Calculated properties

Crystal & Space group & Functional & Result \\
\hline
FeSb2 & I4/mcm & DFT (r2SCAN) & D(EF) with spin-orbit interaction 0.48 per eV per atom \\
intermetallic Nb2W4Mo3 & P-3m1, no. 164 & DFT (r2SCAN) & D(EF) with spin-orbit interaction 0.42 per eV per atom \\
intermetallic Au7ZnAl2 & I4/mmm, no. 139 & DFT (r2SCAN) & D(EF) with spin-orbit interaction 0.31 per eV per atom \\
intermetallic Sc3Mg2Hf & P4/mmm, no. 123 & DFT (r2SCAN) & D(EF) with spin-orbit interaction 0.79 per eV per atom; E_coh (SOC) 3.60 eV per atom \\
intermetallic CaMgAu & I4/mmm, no. 139 & DFT (r2SCAN) & D(EF) with spin-orbit interaction 0.46 per eV per atom \\
intermetallic Ag6GaSn & P4/mmm, no. 123 & DFT (r2SCAN) & D(EF) with spin-orbit interaction 0.31 per eV per atom \\
intermetallic Hf2RuAu6 & C2/m, no. 12 & DFT (r2SCAN) & D(EF) with spin-orbit interaction 0.35 per eV per atom \\
calcium iridium zinc phosphide Ca2Ir4ZnP3 & P-4m2, no. 115 & DFT (r2SCAN) & D(EF) with spin-orbit interaction 0.30 per eV per atom; E_coh (SOC) 4.97 eV per atom \\
Ba2InSb2 & Cmc21 & r2SCAN+rVV10 & D(EF) with spin-orbit interaction 0.30 per eV per atom \\
yttrium tantalum niobium silicide Y2TaNbSi2 & P-4m2, no. 115 & DFT (r2SCAN) & D(EF) with spin-orbit interaction 0.33 per eV per atom; E_coh (SOC) 5.92 eV per atom \\
intermetallic HfTiIn2 & P4/mmm, no. 123 & DFT (r2SCAN) & D(EF) with spin-orbit interaction 0.51 per eV per atom \\
intermetallic Mg3PdAu2 & P4/mmm, no. 123 & DFT (r2SCAN) & D(EF) with spin-orbit interaction 0.30 per eV per atom \\
yttrium rhodium iridium boride YRhIr2B2 & Cmmm, no. 65 & DFT (r2SCAN) & D(EF) with spin-orbit interaction 0.32 per eV per atom; E_coh (SOC) 6.51 eV per atom \\
intermetallic Cu2Au3Zn2 & C2/m, no. 12 & DFT (r2SCAN) & D(EF) with spin-orbit interaction 0.25 per eV per atom \\
intermetallic Ta2VMn & P4/mmm, no. 123 & DFT (r2SCAN) & D(EF) with spin-orbit interaction 0.68 per eV per atom; E_coh (SOC) 5.79 eV per atom \\
intermetallic MgWIr2 & P4/mmm, no. 123 & DFT (r2SCAN) & D(EF) with spin-orbit interaction 0.48 per eV per atom; E_coh (SOC) 5.88 eV per atom \\
ThPoS & Pnma, no. 62 & r2SCAN+rVV10 & D(EF) with spin-orbit interaction 0.02 per eV per atom \\
Ir3Te4S2 & C2/m, no. 12 & DFT (r2SCAN) & D(EF) with spin-orbit interaction 0.17 per eV per atom \\
La2NbIr4Ge3 & P-4m2 & DFT (r2SCAN) & D(EF) with spin-orbit interaction 0.64 per eV per atom \\
nickel gallium antimonide Ni9Ga2Sb & P4/mmm, no. 123 & DFT (r2SCAN) & D(EF) with spin-orbit interaction 0.46 per eV per atom \\
intermetallic Hf2IrZn & P21/m, no. 11 & DFT (r2SCAN) & D(EF) with spin-orbit interaction 0.42 per eV per atom; E_coh (SOC) 5.68 eV per atom \\
Y6BiAs3Se2 & C2/m, no. 12 & r2SCAN+rVV10 & D(EF) with spin-orbit interaction 0.30 per eV per atom \\
Sc6Bi2SbSe3 & C2/m & DFT (r2SCAN) & D(EF) with spin-orbit interaction 0.52 per eV per atom \\
intermetallic La5PdBi2 & Pnma, no. 62 & r2SCAN+rVV10 & D(EF) with spin-orbit interaction 0.84 per eV per atom \\
intermetallic Ti8V2Ir & C2/m, no. 12 & DFT (r2SCAN) & D(EF) with spin-orbit interaction 0.78 per eV per atom; E_coh (SOC) 5.03 eV per atom \\
actinium aluminum telluride Ac4AlTe3 & Pm-3m, no. 221 & r2SCAN+rVV10 & D(EF) with spin-orbit interaction 0.28 per eV per atom \\
intermetallic TiFe4Au & F-43m, no. 216 & DFT (r2SCAN) & D(EF) with spin-orbit interaction 0.40 per eV per atom \\
Cs2Au2VTe4 & C222 & r2SCAN+rVV10 & D(EF) with spin-orbit interaction 0.31 per eV per atom \\
tantalum vanadium boride TaVB2 & Amm2, no. 38 & DFT (r2SCAN) & D(EF) with spin-orbit interaction 0.24 per eV per atom; E_coh (SOC) 7.00 eV per atom \\
LaNiPdSbAs & P4/nmm, no. 129 & DFT (r2SCAN) & D(EF) with spin-orbit interaction 0.36 per eV per atom \\
HfAsSe & Immm, no. 71 & DFT (r2SCAN) & D(EF) with spin-orbit interaction 0.11 per eV per atom \\
intermetallic BaPtInSn2 & Imm2, no. 44 & DFT (r2SCAN) & D(EF) with spin-orbit interaction 0.42 per eV per atom \\